{"formula": "cesium nonachlorodithallate(III)", "sg": "R-3c", "xc": "r2SCAN+rVV10", "total magnetic moment per atom [μB per atom]": 0.0}